Calculations on the Ir_Sn^0 defect in SnIrSr5N2 [P4/mmm, no. 123] (36-atom supercell) with r2SCAN (remark: not the ground state) yield an average outward breathing displacement of the defect's nearest neighbours of -0.071 Å and a greatest distance moved by any host atom of 0.288 Å.
Calculations on the K_Ca^0 defect in SnCaK2O4 [P2/m, no. 10] (32-atom supercell) with r2SCAN yield an average outward breathing displacement of the defect's nearest neighbours of 0.160 Å and a greatest distance moved by any host atom of 0.179 Å.
Calculations on the V_Ni^0 defect (site 1 of 5) in Ni14FeSi [P4/mmm, no. 123] (32-atom supercell) with r2SCAN yield an average outward breathing displacement of the defect's nearest neighbours of -0.022 Å and a greatest distance moved by any host atom of 0.026 Å.
Calculations on the V_Y^0 defect in InZnY2 [Fm-3m, no. 225] (32-atom supercell) with r2SCAN yield an average outward breathing displacement of the defect's nearest neighbours of -0.061 Å and a greatest distance moved by any host atom of 0.091 Å.